We ran PET-OMat-S (machine-learned potential) on CaZrPd2 (space group #123) and found that its modulus of rigidity (Hill average) is 27.41 GPa, its VRH-averaged elastic modulus E is 73.00 GPa, its C11 is 113.7 GPa, its C12 is 67.30 GPa, its C13 is 44.57 GPa and its C33 is 111.9 GPa.
We ran optB88-vdW on ZnScAsSe (space group #160) and found that its formation energy from the elements is -0.81 eV atom⁻¹.
We ran WC on PbTa2O6 (space group #123) (+2.25% uniaxial strain along [001], other dimensions held) and found that its calculated electronic band gap is 1.94 eV.
We ran optPBE-vdW on LiTiRuBi (space group #216) and found that its volume is 16.6 Å^3/atom.
We ran hybrid DFT (HSE06) on AlGa11 (space group #8) and found that its D(E) averaged from about 0.4 eV below to about 0.4 eV above EF is 0.191 states/eV per atom.
We ran DFT (PBEsol) on CuGaSn (space group #216) and found that its B0 is 80 GPa.
We ran HSE06+D3(BJ) on AsFCl2 (space group #8) (at 6 GPa) and found that its min. optical phonon freq. at Γ (imag. as negative) is 98.68 cm-1.
We ran DFT (r2SCAN) on Ca2AgGa (space group #123) and found that its D(E) averaged from about 0.2 eV below to about 0.2 eV above EF is 0.603 states/eV per atom, its orientationally averaged unscreened plasma frequency is 5.885 eV, its basal-plane Drude plasma energy ħω_p is 6.023 eV, its ωp ∥ c is 5.599 eV, its (ρλ)_avg over directions is 11.12 10⁻¹⁶ Ω m² and its bulk resistivity × MFP, basal plane is 10.56 10⁻¹⁶ Ω m².